| crystal | symmetry | case | theory | remark | shortest Si-C bond (at the Si core) [Å] | longest Si-C bond (at the Si core) [Å] | shortest Si-Si bond (at the Si core) [Å] | longest Si-Si bond (at the Si core) [Å] |
|---|---|---|---|---|---|---|---|---|
| SiC | F-43m | perfect 60° dislocation, Burgers vector 1/2⟨110⟩, line along ⟨110⟩, glide plane (111), core structure: Si core: glide set, with a 5/7 ring and its core atoms paired along the line; C core: glide set, with a 5/7 ring and a single period, dipole array with cores 15 Å apart | DFT (r2SCAN) | not checked against measurements | 1.81 | 2.15 | 2.22 | 2.42 |